Crystal & Symmetry & Case & Theory & Density-of-states mass of the holes in HSE06 [mₑ] \\
\hline
Mg7AlSbTe7 & Pmm2 & carriers: holes & HSE06 with spin-orbit coupling where it matters, at 300 K & 1.05 \\